orthorhombic GeMnO₆Te (Pna2₁)
functional: r2SCAN+U+rVV10
net magnetic moment: 0.0 μB/atom

tetragonal Co₂Li₂Na₄O₅ (P4₂/mnm)
functional: HSE06
net magnetic moment: 0.0 μB/atom

orthorhombic HfSe₃Ti (Pnma)
functional: r2SCAN+rVV10
largest atomic moment: 0.92 μB
magnetisation: 0.00 T
size of the spin polarisation at Fermi level: 0.00 %
lead of parallel spins over the best other order: -36 meV per magnetic atom

monoclinic Al₃HO₅ (Cc)
functional: r2SCAN
density: 3.68 g/cm³
energy above competing phases: 180 meV/atom
cohesive energy: 5.80 eV/atom

orthorhombic In₂Sn₅V₃ (Amm2), ISPIN = 1
functional: r2SCAN
density: 6.59 g/cm³
cohesive energy: 3.52 eV/atom
states at Fermi level: 0.457 per eV per atom

orthorhombic MnN₄NiTi₂ (Cmmm)
functional: r2SCAN
net magnetic moment: 0.0 μB/atom

monoclinic GeN₃PSr (P2₁/c)
functional: r2SCAN
volume: 14 Å³/atom

cubic HgIn₃NaSb₄ (P4̄3m)
functional: r2SCAN+rVV10
formation energy: -0.2 eV/atom

Ti4Mn4Al (R-3)
functional: r2SCAN
shear modulus: 52 GPa
Young's modulus: 119 GPa

BaAg2MnO6 (P4/nmm)
functional: r2SCAN
volume: 14 Å³/atom

calcite-type AlBO₃
functional: HSE06
theoretical band gap: 8.0 eV

monoclinic CoSi (104) surface (P2₁/c), ISPIN = 1
functional: r2SCAN
surface energy: 2.2 J/m2